First-principles data

Ba₂AuZn₄Al₃ (P-4m2) by r2SCAN meta-GGA -> orbital-resolved DOS at EF for Ba 5d (eV⁻¹ per Ba atom) 0.67, orbital-resolved DOS at EF for Au 5d (eV⁻¹ per Au atom) 0.073, orbital-resolved DOS at EF for Zn 3d (eV⁻¹ per Zn atom) 0.011, orbital-resolved DOS at EF for Al 3p (eV⁻¹ per Al atom) 0.61
InTa₃S₆ (P6₃/mcm) by r2SCAN meta-GGA -> orbital-resolved DOS at EF for In 5s (eV⁻¹ per In atom) 0.069, orbital-resolved DOS at EF for In 5p (eV⁻¹ per In atom) 0.058, orbital-resolved DOS at EF for Ta 5d (eV⁻¹ per Ta atom) 1.05, orbital-resolved DOS at EF for S 3p (eV⁻¹ per S atom) 0.13